Compound	System	Method	Remark	Bond cleavage energy at 0 K [eV]
ReOF3 + O channel of gas-phase ReO2F3 dissociation	-	PBE0-D3(BJ)//ωB97X-D3(BJ)	not checked against measurements	5.58
SiHF + F channel of gas-phase SiHF2 dissociation	-	ωB97M-V//ωB97X-D3(BJ)	not checked against measurements	5.04
gas-phase dissociation SnEtCl3 → SnEtCl2 + Cl	-	ωB97M-V//ωB97X-D3(BJ)	not checked against measurements	3.75
gas-phase dissociation GeCl2(NMe2) → GeCl2 + NMe2	-	ωB97M-V//ωB97X-D3(BJ)	not checked against measurements	1.15
the gas-phase dissociation ZnMe(iBu) → ZnMe + iBu	-	B2GP-PLYP-D3(BJ)//ωB97X-D3(BJ)	not checked against measurements	2.94
the gas-phase dissociation HCOOH → HOCH + O	parent molecule: formic acid	B2GP-PLYP-D3(BJ)//ωB97X-D3(BJ)	not checked against measurements	7.54
gas-phase dissociation IrCp(chd) → IrCp + chd	chd: 1,3-cyclohexadiene	PBE0-D3(BJ)//ωB97X-D3(BJ)	not checked against measurements	4.91
the gas-phase dissociation Hf(NH3) → Hf + NH3	-	B2GP-PLYP-D3(BJ)//ωB97X-D3(BJ)	not checked against measurements; an atom's spin-orbit lowering may be too small	0.60
gas-phase dissociation SbH2(tBu) → SbH2 + tBu	-	B2GP-PLYP-D3(BJ)//ωB97X-D3(BJ)	not checked against measurements	2.05
gas-phase dissociation HfCpMe → HfCp + CH3	-	CCSD(T)//ωB97X-D3(BJ)	not checked against measurements; spin-contaminated	2.95
CH3CCl2 + Cl channel of gas-phase CH3CCl3 dissociation	parent molecule: 1,1,1-trichloroethane	B2GP-PLYP-D3(BJ)//ωB97X-D3(BJ)	not checked against measurements	3.04
the gas-phase dissociation Ru(CO)4(NCMe) → Ru(CO)4 + MeCN	NCMe: acetonitrile	ωB97M-V//ωB97X-D3(BJ)	not checked against measurements	0.83
gas-phase dissociation MoCpBr2 → MoCpBr + Br	-	r2SCAN-D4//ωB97X-D3(BJ)	not checked against measurements	3.52
SnH2(OH)(g) dissociating to SnH2(g) and OH(g)	-	r2SCAN-D4//ωB97X-D3(BJ)	not checked against measurements	2.85
the gas-phase dissociation RhCp(NH3) → RhCp + NH3	-	r2SCAN-D4//ωB97X-D3(BJ)	not checked against measurements	1.18
the gas-phase dissociation CF3C≡CF → C3F3 + F	parent molecule: tetrafluoropropyne	ωB97M-V//ωB97X-D3(BJ)	not checked against measurements	4.98